Simulation summary

Crystal & Space group & Method & Atomic volume [Å³ per atom] \\
\hline
CuMg$_{14}$CdO$_{16}$ & Pmmm & r²SCAN+U & 9.6 \\
MgZnSnO$_4$ & I-42d & DFT-r2SCAN & 11.4 \\
Be$_2$Al$_2$O$_5$ & C222$_1$ & DFT-HSE06 & 7.9 \\
BaSiO$_3$ & P6$_3$/mmc & DFT-r2SCAN & 12.9 \\
AgAu$_2$ScGa$_2$O$_6$ & C2/m & DFT-r2SCAN & 12.6 \\
YCu$_4$Au & F-43m & DFT-r2SCAN & 14.7 \\
Pb$_5$Tc$_2$O$_{12}$ & C2/c & DFT-r2SCAN & 20.4 \\
Ag4PbMg13In2Te20 & I-4 & r²SCANh & 33.8 \\
NbVO$_5$ & Pnma & DFT-r2SCAN & 13.6 \\
BaLaAlHfO$_6$ & F-43m & HSEsol & 12.3 \\
Pd$_5$AgSe & P4/mmm & DFT-r2SCAN & 16.2 \\
WTcIr$_2$ & Ama2 & DFT-r2SCAN & 14.5 \\